r2SCAN+rVV10 gives monoclinic Ba6BiSb2P [P21/c] a magnitude of the Sb quadrupole coupling constant of 91.7 MHz, a highest Sb NQR frequency of 25.8 MHz, a main component Vzz of the EFG tensor at P of 1.86 ×10²¹ V/m² and an asymmetry parameter of the electric field gradient at P of 0.46.

r²SCAN gives trigonal CsCoIO6 [P312] a magnitude of the Co quadrupole coupling constant of 139 MHz, a highest Co NQR frequency of 29.5 MHz, a main component Vzz of the EFG tensor at I of 5.20 ×10²¹ V/m², an asymmetry parameter of the electric field gradient at I of 0.39, a magnitude of the I quadrupole coupling constant of 86.6 MHz and a highest I NQR frequency of 25.2 MHz.